Computed values

formula  space group  case  theory  remark  result
wurtzite AlN  -  defect pair of a substitutional Ga impurity at the Al site and a substitutional Zr impurity at the Al site, charge 0, spin 1/2, about Cs symmetry, nucleus: Al with 4 N at 1.85 to 1.90 Å, 3.25 Å from the atom with the most spin, mean of 2 alike  PBEsol on HSE06 geometries  -  quadrupole coupling eQVzz/h of ²⁷Al 2.22 MHz; net spin on the atom (in its Voronoi cell) 0.011 electrons
α-Al2O3  R-3c  Ca on Al's site next to a vacancy of Al, charge -3, spin 1/2, about C1 symmetry, nucleus: Al with 6 O at 1.82 to 1.97 Å, 3.86 Å from the atom with the most spin  DD-PBE0 on HSE06 geometries  the sign means little, as η is near 1  quadrupole coupling eQVzz/h of ²⁷Al -2.61 MHz